Computed values

| formula | symmetry | system | method | highest power factor over relaxation time (300 K) [×10¹⁰ W/(m K² s)] | highest power factor over relaxation time (600 K) [×10¹⁰ W/(m K² s)] | highest power factor over relaxation time (900 K) [×10¹⁰ W/(m K² s)] |
|---|---|---|---|---|---|---|
| orthorhombic AlInO3 | Pnma | p-type transport | r2SCAN + SOC | 21 | 34 | 37 |